α-quartz SiO2(0001) with 9.7 geminal silanols per nm², C atom (in C4H12N, which has no bond to the surface; bonded to 2 H, N and C; one of 2 alike) of reacted HNEt2 (turned into C4H12N (with H from the slab, with no bond to the surface)), coverage 0.70 per nm² by r²SCAN on r²SCAN+rVV10 geometries (remark: other products may be lower) → net Bader charge of the carbon atom in the ground state 0.29 e, net Bader charge of the core-ionized carbon atom, core-hole charge included -0.78 e, Bader electrons gained by the adsorbate upon core-hole creation (overestimates the charge transfer) 0.08
bare Cu(100), C atom (bonded to O and 2 C, and to Cu of the surface; C-O 1.44 Å, C-C 1.47 to 1.51 Å, C-surface Cu 2.00 Å) of intact adsorbed hexafluoroacetylacetone (enol), coverage 0.99 per nm² by r²SCAN on r²SCAN+rVV10 geometries → net Bader charge of the carbon atom in the ground state 0.35 e, net Bader charge of the core-ionized carbon atom, core-hole charge included -0.53 e, Bader electrons gained by the adsorbate upon core-hole creation (overestimates the charge transfer) 0.74
4H-carborundum (P63mc, hexagonal), P-Be pair (PSi–BeSi), 4H polytype, charge state -1, first Si site: 4 C neighbours at 1.88–1.89 Å, second Si site: 4 C neighbours at 1.89–1.90 Å by r2SCAN meta-GGA → Bader effective charge of an individual C atom at a distance of 1.1 Å from the defect center -2.50 e, Bader effective charge of an individual C atom at a distance of 2.1 Å from the defect center -2.76 e, mean Bader charge on 2 C atoms at 2.4 Å from the defect centre -2.47 e, mean Bader charge on 4 Si atoms at 2.6 Å from the defect centre 2.73 e, mean Bader charge on 2 C atoms at 3.0 Å from the defect centre -2.75 e, Bader effective charge of an individual C atom at a distance of 3.2 Å from the defect center -2.49 e
bare (0001)-oriented cobalt surface, C atom (bonded to 3 H and C) of intact adsorbed EtCOOH, at a coverage of 1.19/nm² by r²SCAN on r²SCAN+rVV10 geometries (remark: the hole is probably overscreened in this small cell) → net Bader charge of the core-ionized carbon atom, core-hole charge included -1.14 e, Bader electrons gained by the adsorbate upon core-hole creation (overestimates the charge transfer) 0.43
MgO(100) (clean surface), C atom (in C5HF6O2; bonded to O and 2 C; one of 2 alike) of reacted hexafluoroacetylacetone (enol) (split into C5HF6O2 (on Mg) and H (on O)), at a coverage of 0.71/nm² by r²SCAN on r²SCAN+rVV10 geometries (remark: other products may be lower) → net Bader charge of the carbon atom in the ground state 0.88 e
β-Si3N4(0001) termination carrying 6.0 NH2 + 6.0 NH per nm², C atom (in a molecule with no bond to the surface; bonded to 2 O and C) of intact adsorbed EtCOOH, at a coverage of 0.67/nm² by r²SCAN on r²SCAN+rVV10 geometries (remark: less sure, as electrons probably drifted into a level that the hole pulls down) → net Bader charge of the core-ionized carbon atom, core-hole charge included 0.48 e, Bader electrons gained by the adsorbate upon core-hole creation (overestimates the charge transfer) 0.15
Al2O3 (amorphous, 7.2 surface OH per nm²), C atom (in a molecule with no bond to the surface; bonded to 3 C and Ru; one of 2 alike) of intact adsorbed tricarbonyl(2,3-dimethylbutadiene)ruthenium, at a coverage of 0.90/nm² by r²SCAN on r²SCAN+rVV10 geometries (remark: one small patch, and a learned potential made the glass; the surface is metastable, as it has a lower form) → net Bader charge of the carbon atom in the ground state 0.01 e, net Bader charge of the core-ionized carbon atom, core-hole charge included -1.19 e, Bader electrons gained by the adsorbate upon core-hole creation (overestimates the charge transfer) 0.07, full span of initial-state C 1s XPS shifts within the set of like atoms (highest − lowest) 0.08 eV
AlN(10-10) (clean surface), C atom (in C10H24N3W; bonded to N and 3 C; one of 2 alike) of reacted W(NtBu)2(NMe2)2 (split into C10H24N3W (on Al and N) and C2H6N (on Al)), at a coverage of 0.59/nm² by r²SCAN on r²SCAN+rVV10 geometries (remark: other products may be lower) → net Bader charge of the carbon atom in the ground state 0.42 e, net Bader charge of the core-ionized carbon atom, core-hole charge included -0.67 e, Bader electrons gained by the adsorbate upon core-hole creation (overestimates the charge transfer) 0.22, full span of initial-state C 1s XPS shifts within the set of like atoms (highest − lowest) 0.23 eV
Si0.5Ge0.5(100) with every Si–Ge dimer saturated by OH (on Si) and H (on Ge), adjacent dimers in a row oppositely oriented, C atom (in C2H4; bonded to 2 H and C, and to Ge of the surface) of reacted C2H4 (inserted into a surface Ge-Si bond), at a coverage of 0.82/nm² by r²SCAN on r²SCAN+rVV10 geometries (remark: one random arrangement of the alloy; other products may be lower) → net Bader charge of the carbon atom in the ground state -0.29 e, net Bader charge of the core-ionized carbon atom, core-hole charge included -1.16 e, Bader electrons gained by the adsorbate upon core-hole creation (overestimates the charge transfer) 0.55